Calculated properties

## Zn2CuLuO4 in R-3m, #166
r2SCAN results
calculated density: 6.91 g/cm^3
formation energy ΔE_cp relative to the most competing phases: 33 meV/atom
E_coh: 4.90 eV per atom

## MgAg2SiSe3S in Cm, #8
r2SCAN results
calculated density: 4.61 g/cm^3
formation energy ΔE_cp relative to the most competing phases: 53 meV/atom
E_coh: 3.47 eV per atom

## Pr8BiV4O32As3 in I-42m, #121
r2SCAN results
calculated density: 5.24 g/cm^3
formation energy ΔE_cp relative to the most competing phases: 27 meV/atom

## SnTi2O6 in P42/mnm, #136
r2SCAN results
calculated density: 5.22 g/cm^3
formation energy ΔE_cp relative to the most competing phases: 39 meV/atom
E_coh: 6.10 eV per atom

## TaBN in P-3m1
r2SCAN+D4 results
calculated density: 10.01 g/cm^3
formation energy ΔE_cp relative to the most competing phases: 561 meV/atom
total DOS at the Fermi energy: 0.34 per eV per atom

## Al2Cr2O9 in P-3m1
r2SCAN+rVV10 results
calculated density: 2.29 g/cm^3
formation energy ΔE_cp relative to the most competing phases: 88 meV/atom
E_coh: 5.38 eV per atom

## η-Ta2N3 in Pnma, #62
r2SCAN results
calculated density: 13.49 g/cm^3
formation energy ΔE_cp relative to the most competing phases: 55 meV/atom
E_coh: 7.29 eV per atom
total DOS at the Fermi energy: 0.26 per eV per atom

## Nb12WC13 in R-3
r2SCAN results
calculated density: 8.31 g/cm^3
formation energy ΔE_cp relative to the most competing phases: 38 meV/atom
E_coh: 7.65 eV per atom
total DOS at the Fermi energy: 0.36 per eV per atom

## Ti8Al3N7 in R-3m, #166
r2SCAN results
calculated density: 4.75 g/cm^3
formation energy ΔE_cp relative to the most competing phases: 35 meV/atom
E_coh: 6.15 eV per atom
total DOS at the Fermi energy: 0.18 per eV per atom

## Zr2O6Te in P21, #4
r2SCAN results
calculated density: 5.74 g/cm^3
E_coh: 6.18 eV per atom

## Ba6Ca4V6O25 in P-3
r2SCAN results
calculated density: 4.35 g/cm^3
formation energy ΔE_cp relative to the most competing phases: 37 meV/atom
E_coh: 6.02 eV per atom

## Mg3VS4 in Cmmm
r2SCAN results
calculated density: 3.04 g/cm^3
formation energy ΔE_cp relative to the most competing phases: 32 meV/atom
E_coh: 4.26 eV per atom

## FeAlB in Cmcm
r2SCAN results
calculated density: 5.16 g/cm^3
formation energy ΔE_cp relative to the most competing phases: 99 meV/atom
E_coh: 5.00 eV per atom
total DOS at the Fermi energy: 0.23 per eV per atom

## Sc3CuO6 in P-1, #2
r2SCAN results
calculated density: 4.28 g/cm^3
formation energy ΔE_cp relative to the most competing phases: 82 meV/atom
E_coh: 6.27 eV per atom

## SnSc16Si15O56 in R-3c, #167
r2SCAN results
calculated density: 4.37 g/cm^3
formation energy ΔE_cp relative to the most competing phases: 80 meV/atom
E_coh: 6.69 eV per atom

## FePrGe2 in P-1, #2
r2SCAN results
calculated density: 7.21 g/cm^3
formation energy ΔE_cp relative to the most competing phases: 52 meV/atom
total DOS at the Fermi energy: 0.40 per eV per atom

## Ta5SeS2 in P4/nmm
r2SCAN+D4 results
calculated density: 12.05 g/cm^3
formation energy ΔE_cp relative to the most competing phases: 86 meV/atom
total DOS at the Fermi energy: 0.47 per eV per atom

## AcPd3Be2 in P6/mmm
r2SCAN results
calculated density: 9.63 g/cm^3
formation energy ΔE_cp relative to the most competing phases: -7 meV/atom
E_coh: 4.57 eV per atom
total DOS at the Fermi energy: 0.33 per eV per atom

## Ag2Cs2SiTe4 in Ibam, #72
r2SCAN+rVV10 results
calculated density: 5.49 g/cm^3
formation energy ΔE_cp relative to the most competing phases: -7 meV/atom
E_coh: 3.14 eV per atom

## GaInN2 in Pna21, #33
r2SCAN results
calculated density: 6.63 g/cm^3
formation energy ΔE_cp relative to the most competing phases: 16 meV/atom
E_coh: 4.06 eV per atom

## Ca2SbN3 in C2/m, #12
r2SCAN+rVV10 results
calculated density: 5.09 g/cm^3
formation energy ΔE_cp relative to the most competing phases: 20 meV/atom
E_coh: 4.34 eV per atom

## Sc4SeS4 in P-1
r2SCAN results
calculated density: 3.59 g/cm^3
formation energy ΔE_cp relative to the most competing phases: 0 meV/atom
E_coh: 5.55 eV per atom
total DOS at the Fermi energy: 0.33 per eV per atom

## Pd2Zr3Hf in P4mm, #99
r2SCAN results
calculated density: 9.26 g/cm^3
E_coh: 5.73 eV per atom
total DOS at the Fermi energy: 0.686 per eV per atom

## GaMo4B4 in Immm, #71
r2SCAN results
calculated density: 8.54 g/cm^3
E_coh: 5.97 eV per atom
total DOS at the Fermi energy: 0.328 per eV per atom

## V16Zn6GdNaO48 in C2, #5
r2SCAN results
calculated density: 4.39 g/cm^3
formation energy ΔE_cp relative to the most competing phases: 20 meV/atom
E_coh: 5.54 eV per atom

## Pb2ThO4 in R-3m
r2SCAN+U results
calculated density: 8.78 g/cm^3

## Hf4Ti3In2PbB6N2 in P3m1
r2SCAN results
calculated density: 9.64 g/cm^3
formation energy ΔE_cp relative to the most competing phases: 53 meV/atom
total DOS at the Fermi energy: 0.26 per eV per atom

## ZnLa2O4 in I4/mmm, #139
r2SCAN results
calculated density: 6.60 g/cm^3
formation energy ΔE_cp relative to the most competing phases: 69 meV/atom
E_coh: 5.99 eV per atom

## Sn3Zn2CdN6 in I-4, #82
r2SCAN+rVV10 results
calculated density: 6.74 g/cm^3
formation energy ΔE_cp relative to the most competing phases: 48 meV/atom
E_coh: 3.72 eV per atom

## Ga7P7H3Cl3 in Cm, #8
r2SCAN+rVV10 results
calculated density: 3.44 g/cm^3
formation energy ΔE_cp relative to the most competing phases: 15 meV/atom
E_coh: 3.45 eV per atom

## W2C in P4/nmm
vdW-DF-cx results
calculated density: 17.31 g/cm^3
formation energy ΔE_cp relative to the most competing phases: 182 meV/atom
total DOS at the Fermi energy: 0.39 per eV per atom
lab value: W2C (hexagonal): density 17.34 g/cm³ (theoretical density)

## La7Ni8InO16(O2)8 in P1
r2SCAN+U results
calculated density: 5.62 g/cm^3
formation energy ΔE_cp relative to the most competing phases: 189 meV/atom